{"compound": "bromine-terminated silicon (100) in the 2×1 reconstruction (one Br at each end of every dimer)", "system": "one impact of a neutral 50 eV Ar atom, incident at 30° from the normal, on a line that passes 1.79 Å from Br 2.1 Å above the top and 1.40 Å from Si at the top, slab at 0 K", "method": "r2SCAN+rVV10 on r2SCAN geometries", "remark": "not checked against measurements; one trajectory, not a mean", "net energy change of the relaxed slab plus any departed species at rest, relative to the pristine slab and the free projectile [eV]": 3.66}
{"compound": "HfO₂(1̄11) (monoclinic, fluorinated, 18.3 F/nm²)", "system": "one impact of a neutral 50 eV Ar atom, incident along the normal, aimed at a point 0.1 Å from the middle of the widest gap between the top atoms, on a line that passes 1.73 Å from F 1.0 Å above the top and 1.85 Å from F 0.3 Å above the top, slab at 0 K", "method": "r²SCAN", "remark": "not checked against measurements; one trajectory, not a mean", "net energy change of the relaxed slab plus any departed species at rest, relative to the pristine slab and the free projectile [eV]": 2.10}
{"compound": "reconstructed, unterminated β-Si₃N₄(0001) slab", "system": "one impact of a neutral 25 eV Br atom, at normal incidence, aim 0.1 Å from the highest Si, passing 0.10 Å from Si 0.6 Å beneath the top and 1.66 Å from N at the top, slab at T = 0 K", "method": "PBEsol on r2SCAN geometries", "remark": "not checked against measurements; one trajectory, not a mean; too near zero to tell its sign", "net reaction energy of the Br impact, relaxed slab with Br and all ejecta at rest, against the untouched slab and free projectile [eV]": -0.21}